DFT results

[rev-vdW-DF2] Rh(CH₃)(CO)₂ adsorbate on Rh(111): shortest adsorbate-surface Rh-Rh bond length = 2.49 angstrom, d(C_ads–Rh_surf), shortest = 2.01 angstrom, maximum Rh–C bond distance in the adsorbate = 2.04 angstrom, maximum C–H bond distance in the adsorbate = 1.11 angstrom, Rh-O bond length of the adsorbed species = 2.21 angstrom, maximum C–O bond distance in the adsorbate = 1.24 angstrom